First-principles data

| crystal | symmetry | method | elastic Debye temperature [K] |
|---|---|---|---|
| Tl₂SbBi | P-4m2, No. 115 | r2SCAN | 124.9 |
| CdHgTe2 | P4/mmm | LDA | 193.0 |
| MgGa2S2Se2 | P1 | HSE06 | 275.4 |
| InZnY | P-6m2, No. 187 | PET-MAD-S 1.6 (machine-learned potential) | 309.4 |